Simulation summary

[r²SCAN+rVV10] clean Si0.5Ge0.5(001)-2×1, reaction SiH4(g) → SiH3* + H* (dissociative adsorption) at the two atoms of one dimer (bare Si and bare Si), 2.46 nm² cell (remark: one random arrangement of the alloy): ΔE_ZPE of the intrinsic activation barrier (adsorbed state → TS) = -0.02 eV, ZPE contribution to the saddle-point energy relative to the separated reactants = 0.02 eV, zero-point energy correction to the adsorption energy before reaction = 0.04 eV, ZPE(product) − ZPE(separated reactants) = 0.06 eV
[r²SCAN+rVV10] Si(111) with one H bonded to every outermost Si atom, etch step (*Si)SiH3 + HCl(g) → *SiH + SiH3Cl(g) (HCl breaking the last Si-Si back bond), lateral cell area of 1.15 nm²: change in zero-point energy from the adsorbed state to the transition state = -0.02 eV, change in zero-point energy from the separated reactants to the transition state = 0.01 eV, zero-point correction to the adsorption energy before reaction = 0.03 eV, ZPE correction to the reaction energy (separated reactants → separated products) = 0.06 eV
[r²SCAN+rVV10] a-SiO2 with 4.1 OH/nm², etch step (*O)SiF3 + H2O(g) → *OH + SiF3(OH)(g) (H2O breaking the last Si-O back bond; once the site has reacted with 2 HF), one Si at the site coordinated before the step to F at 1.57, 1.57 and 1.57 Å and O at 1.59 Å, 1.45 nm² simulation cell (remark: one patch of a glass that a learned potential made; one site of one small amorphous model; the surface is metastable, as it has a lower form): change in zero-point energy from the adsorbed state to the transition state = -0.09 eV, change in zero-point energy from the separated reactants to the transition state = 0.02 eV, zero-point correction to the adsorption energy before reaction = 0.11 eV, ZPE correction to the reaction energy (separated reactants → separated products) = 0.03 eV